DFT results

DFT-r2SCAN run on TiMnFe2Ir2Al2 in C2, #5 finished: fractional change in magnetic moment per fractional change in volume = 1.72, bulk modulus −V(∂P/∂V) = 163 GPa
DFT-r2SCAN run on V2MnGa in Immm finished: fractional change in magnetic moment per fractional change in volume = 2.03, bulk modulus −V(∂P/∂V) = 101 GPa